Simulation summary

formula; space group; theory; volume [A^3/atom]
ScNbRuRh; F-43m, no. 216; r2SCAN meta-GGA; 16.1
Cs2TeCl4Br2; I4/mmm, no. 139; HSE06 hybrid DFT; 36.3
Ti6CoSe2; P-62m; SevenNet-l3i5 (machine-learned potential); 15.5
Sc6Si2GeBr6; C2/m; r2SCAN+D3(BJ); 24.4